| Formula | Symmetry | Functional | Result |
|---|---|---|---|
| Ca₂Ga₃Pt₄Y | P-4m2, #115 | r²SCAN | permittivity at 633 nm (ε1) -6.2; permittivity at 633 nm (ε2) 13 |
| NiO₂₄P₆V₅ | P1, #1 | r²SCAN+U | energy above hull 62 meV/atom; density 3.44 g/cm³ |
| Ag₈MnSe₆ | Pmn2₁, #31 | r²SCAN | mean Bader charge (Ag) 0.31 e; mean Bader charge (Mn) 1.08 e; mean Bader charge (Se) -0.59 e |
| silicon | Imma, #74 | r²SCAN | nearest neighbours (Si–Si) 2.30 Å |